With PBE0@PBE, we obtain for the (010) facet of Ga₅P₂As₂Sb (space group Cm) (6.0 Å slab) an EA of 4.3 eV. With GGA-PBE, we obtain for the (111) facet of fluorite-type lutetium dihydride (8.7 Å slab) a surface formation energy of 0.9 J/m². With r2SCAN meta-GGA, we obtain for Sc substituting for Ca in CaHgGeSb2 (space group P-6m2) (1 in 6) a length of lattice vector a of 4.494 Å, a c-axis lattice parameter of 17.23 Å, an average nearest-neighbor distance at the 12-coordinate dopant site of 3.487 Å and a relative change in mean atomic volume of -1.950 %. With r2SCAN+D3(BJ), we obtain for an ultrathin sheet of SnZrS₄ (space group P2/m) (1 ML) a calculated energy gap of 0.7 eV. With MACE-MPA-0 (machine-learned potential), we obtain for a neutral vacant Li site (VLi) (next to 4 Ge and 4 Li) in AuLi₂Ge (space group F4̄3m) (32-atom supercell, elemental reference states) a formation energy of 0.8 eV. Calculations on SrLiSb (space group Pnma) with GGA-PBEsol yield a calculated energy gap of 0.5 eV. With PET-OMat-S (machine-learned potential), we obtain for Hg₈ZnS₃Te₆ (space group P31m) an enthalpy of formation of -0.2 eV per atom. Calculations on the (111) facet of L12 Pd₃Au (11.3 Å slab) with GGA-PBE yield a workfunction of 5.3 eV. Calculations on an ultrathin sheet of Al₂SeS (space group R3m) (3-layer slab) with PBEsol+D3 (remark: doubtful) yield an ionization potential of 6.0 eV. With GGA-PBEsol, we obtain for Al₆NbTa (space group C2/m) a density of states within about 0.2 eV of the Fermi energy of 0.140 states/eV per atom. Calculations on the (100) facet of byströmite (magnesium antimonate) (4.7 Å slab) with r2SCAN+D4 (remark: doubtful: it includes the strain energy of another functional's geometry) yield a surface formation energy of 1.7 J/m². Calculations on an ultrathin sheet of CdI2-type hafnium disulfide (4-layer slab) with PBE+D3(BJ) yield an average nearest-neighbor distance ⟨dNN⟩ of 2.543 Å, an out-of-plane distance between the outermost atoms of 20.21 Å and an average interlayer distance d of 5.762 Å. Calculations on Bi incorporated on the Pb sublattice (BiPb) in Pb₂ZrTiO₆ (PZT 50/50) (space group Pmm2) (dopant: Bi, 25%) with GGA-PBE yield a total magnetic moment per cell of 0.957 μ_B and a largest single-site spin moment (m_max) of 0.396 μ_B. With GGA-PBEsol, we obtain for neutral H at an interstitial site (Hᵢ) in sinoite (disilicon dinitride oxide) (cell size N_atoms = 40) a total magnetic moment per cell of 1 μ_B. Calculations on a neutral vacant Si site (VSi) (site 5 of 5) in SiC (silicon carbide) (space group Cm) (cell size N_atoms = 30) with DFT-LDA (remark: doubtful) yield a density of states within about 0.4 eV of the Fermi energy of 0.082 states/eV per atom. Calculations on Bi incorporated on the Se sublattice (BiSe) in a sheet of WSe₂ (tungsten diselenide) (in-plane εxx = εyy = +1%, 1/24 substitution) with GGA-PBE (remark: doubtful) yield a workfunction of 5.0 eV. Calculations on the (101) facet of ZnIr₂B₂ (space group I4/mmm) (11.5 Å slab) with GGA-PBEsol yield an average nearest-neighbor distance ⟨dNN⟩ of 2.191 Å, a film thickness t from the outermost nuclear positions of 10.70 Å and a closest atom–atom distance of 2.041 Å. Calculations on an ultrathin sheet of NbSSe with DFT-LDA (remark: doubtful) yield a workfunction of 5.0 eV. Calculations on a neutral native C interstitial (Cᵢ) in AlMoNbC (space group P6̄m2) (32-atom supercell, elemental reference states) with GGA-PBE yield a formation energy of 0.8 eV. Calculations on an ultrathin sheet of Ni₃TeP₃Cl₃ (space group R3) (2-layer slab) with PBE+D3(BJ) yield an average nearest-neighbor distance ⟨dNN⟩ of 2.251 Å, an out-of-plane distance between the outermost atoms of 11.10 Å and an average interlayer distance d of 6.591 Å. Calculations on a neutral vacant Te site (VTe) (next to 3 Sb) in BiSnSbTe₄ (space group R3m) (28-atom supercell, elemental reference states) with r2SCAN+rVV10 (remark: doubtful: it includes the strain energy of another functional's geometry) yield a formation energy of 1.8 eV. With DFT-LDA, we obtain for a neutral native Bi interstitial (Biᵢ) in Bi₂ScSbTe₆ (space group Cm) (30-atom supercell, elemental reference states) (remark: doubtful: it includes the strain energy of another functional's geometry) a formation energy of 1.9 eV. With MACE-MPA-0 (machine-learned potential), we obtain for the (112̄0) facet of GaAuHf (space group P6̄m2) (8.9 Å slab) a surface formation energy of 1.5 J/m². With GGA-PBEsol, we obtain for the (010) surface of InGaS3 (space group Cm) (7.7 Å film) an EA of 4.4 eV.